DFT results

formula; space group; system; method; remark; energy of formation [eV]
cubic LuReNiAl; F-43m; neutral Al-site vacancy, 32-atom supercell, elemental reference states; PET-OMat-S (machine-learned potential); -; 4.58
orthorhombic BaSi2; Pnma; neutral Si self-interstitial, supercell of 24 atoms, under barium-rich conditions; DFT (PBEsol); doubtful: it includes the strain energy of another functional's geometry; 1.96
CuPt-type In0.5Ga0.5As; -; neutral Ga-site vacancy, 28-atom supercell, elemental reference states; DFT (PBE); doubtful: it includes the strain energy of another functional's geometry; 2.81
BiSbO4; Cmmm; neutral Bi vacancy, 24-atom cell, from the pure elements; DFT (PBEsol); -; 5.39
trigonal ordered In0.5Ga0.5P; P3m1; neutral antisite Ga on the In sublattice (site 3 of 3), 36-atom supercell, elemental reference states; PW91; doubtful: it includes the strain energy of another functional's geometry; -0.41
MgCu2-type SrAl2; -; neutral Sr-site vacancy, supercell of 48 atoms, under strontium-rich conditions; DFT-LDA; doubtful: it includes the strain energy of another functional's geometry; 2.15
monoclinic As4P; Cm; neutral antisite P on the As sublattice (site 8 of 8), supercell of 30 atoms, under phosphorus-rich conditions; PET-OMat-S (machine-learned potential); doubtful: it includes the strain energy of another functional's geometry; 0.09
HfS2; -; neutral Hf-site vacancy in a sheet, supercell of 36 atoms, under sulfur-rich conditions; MACE-MPA-0 (machine-learned potential); -; 3.56
monoclinic ordered Sn0.25Ge0.25Si0.5O2; Pm; neutral antisite Ge on the Si sublattice (site 2 of 2), 48-atom supercell, elemental reference states; SevenNet-0 (machine-learned potential); -; 2.68
A15 Nb3Ge; -; neutral Nb-site vacancy, supercell of 32 atoms, under niobium-rich conditions; SCAN; doubtful: it includes the strain energy of another functional's geometry; 1.64
trigonal SnGe2; P3m1; neutral Ge-site vacancy (next to 4 Ge), supercell of 24 atoms, under germanium-rich conditions; SCAN; doubtful: it includes the strain energy of another functional's geometry; 1.98
zinc blende CdO; -; neutral O-site vacancy, supercell of 32 atoms, under oxygen-rich conditions; DFT (PBEsol); doubtful; 2.36
corundum-type Ga2O3; -; neutral Ga-site vacancy, supercell of 40 atoms, under gallium-rich conditions; PET-OMat-S (machine-learned potential); -; 8.56
chalcopyrite MgSiP2; I-42d; neutral Si vacancy, 32-atom cell, from the pure elements; PET-OMat-S+D3(BJ) (machine-learned potential); -; 4.12
monoclinic ordered TiSi0.5Ge0.5; P2/m; neutral Ti-site vacancy, 24-atom supercell, elemental reference states; DFT (PBEsol); doubtful: it includes the strain energy of another functional's geometry; 2.04
rhombohedral ordered In0.4Ga0.4Al0.2As; R3m; neutral antisite Ga on the In sublattice (site 1 of 2), 40-atom supercell, elemental reference states; r2SCAN+D3(BJ); doubtful: it includes the strain energy of another functional's geometry; -0.21